Task: estimate the DFT-PBE result for NdS (space group Fm-3m) (-1% biaxial strain in the (001) plane).
Answer: net magnetization 1.81 μ_B/atom

Q: What does HSE06@PBE give for ordered MgSe₀.₇₅Te₀.₂₅ (space group P3m1) (+1.6% [1-100] uniaxial strain, lateral dimensions fixed)?
A: The calculated energy band gap is 2.40 eV.

Task: estimate the DFT-PBE result for KNaNiF4 (space group Fmm2) (+2% biaxial strain in the (110) plane).
Answer: average volume per atom 14.8 Å³/atom

Task: estimate the DFT (LDA) result for BiSbTe₃ (space group Cm) (remark: doubtful: it includes the strain energy of another functional's geometry).
Answer: enthalpy of formation -0.10 eV per atom

As measured, Fe (bcc, Im-3m) has a bulk modulus of 160 GPa.
Q: What does DFT-PBEsol give for Fe (space group Fm-3m) (remark: doubtful)?
A: The K0 is 317 GPa.

Q: What does DFT-PBE give for RuCoTi₂Si₈ (space group P2/m)?
A: The density of states within about 0.4 eV of the Fermi energy is 0.411 states/eV per atom.

Task: estimate the DFT-PBEsol result for WNb₂ (space group P-3m1).
Answer: density of states within about 0.2 eV of the Fermi energy 0.892 states/eV per atom

Q: What does DFT-PBE give for CdVO₃ (space group P4mm) (remark: doubtful)?
A: The spin polarization near the Fermi level is 62.78 %.